Computed values

At the SevenNet-l3i5 (machine-learned potential) level, ScHfB₄ (scandium hafnium boride) (Immm, orthorhombic) shows a shear modulus (Hill average) of 156.8 GPa, a Young's modulus (Hill average) of 379.4 GPa, a Poisson's ratio (Hill average) of 0.210, a longitudinal speed of sound in a polycrystal of 7.568 km/s, a transverse speed of sound in a polycrystal of 4.584 km/s and an elastic Debye temperature of 702.6 K.

According to PBEsol+D3(BJ), CaCu₂Al₃ intermetallic (P6/mmm, hexagonal) has a density of states within about 0.2 eV of the Fermi level of 0.271 states/eV per atom.

According to rSCAN, YV₂Ge₂ (yttrium vanadium germanide) (I4/mmm, tetragonal) has a formation energy of -0.6 eV/atom.

According to rVV10, Bi2S2Te (C2/m) (remark: doubtful: it relaxed to a cell whose proportions differ from the given one's by over 8%) has a bulk modulus of 37 GPa.

At the BEEF-vdW level, Sn₂ZrS₅Se (P3m1, trigonal) (remark: doubtful: it relaxed to a cell whose proportions differ from the given one's by over 8%) shows a formation energy of -0.8 eV/atom.

At the DFT (PBEsol) level, LiVI₃ (lithium vanadium iodide) (P6₃/mmc, hexagonal) (remark: not the ground state) shows a lowest optical phonon at the zone centre (negative if imaginary) of -176.3 cm⁻¹.

At the hybrid DFT (HSE06) level, Ba₃SrNb₂O₉ (barium strontium niobium oxide) (P3̄m1, trigonal) shows a calculated band gap of 4.6 eV.

According to WC, NaRhO2 (R3m) (remark: doubtful: it includes the strain energy of another functional's geometry) has a formation energy of -1.1 eV/atom.